Simulation summary

Crystal & Case & Theory & Minimum interatomic distance between O of the adsorbed molecule and W of the substrate surface [Å] & Minimum interatomic distance between Al of the adsorbed molecule and W of the substrate surface [Å] & Al height of the precursor above the pristine layer's top heavy atom [Å] \\
\hline
bare W(110) & isopropoxodimethylaluminium adsorbed on a full inhibitor layer of aniline (bound by aniline → C6H6N* + ½ H2; 2.0 per nm²), 1.48 nm² cell & r2SCAN+rVV10 & 2.24 & 2.79 & 0.0 \\